Simulation summary

Within r2SCAN+D3(BJ)-ATM, Sr3CaS3O [Amm2] is found to have an electron band mass of 0.50 m₀.
tetragonal ordered YRuGe0.5Si0.5 [P4mm] (at 4 GPa) was studied in HSE06, where its calculated energy band gap equals 0.00 eV.